Simulation summary

gaseous Cr(acac)3, name: tris(acetylacetonato)chromium by binary-encounter-Bethe (BEB) theory on G0W0 levels//ωB97X-D3(BJ) (remark: not checked against measurements) → σ_max (total electron-impact ionization) 53.0 Å², electron energy at the ionization cross section maximum 80 eV
gaseous VHEt3, name: triethylhydridovanadium by binary-encounter-Bethe (BEB) theory on G0W0 levels//ωB97X-D3(BJ) (remark: not checked against measurements) → σ_max (total electron-impact ionization) 23.9 Å², electron energy at the ionization cross section maximum 72 eV
gaseous W(CO)4(py), name: tetracarbonyl(pyridine)tungsten by binary-encounter-Bethe (BEB) theory on Hartree-Fock orbitals with an ωB97M-V threshold (remark: not checked against measurements) → σ_max (total electron-impact ionization) 27.7 Å², electron energy at the ionization cross section maximum 82 eV
gaseous GaMe3(CO), name: carbonyltrimethylgallium by binary-encounter-Bethe (BEB) theory on Hartree-Fock orbitals with an ωB97M-V threshold (remark: this method missed its lab check) → σ_max (total electron-impact ionization) 14.9 Å²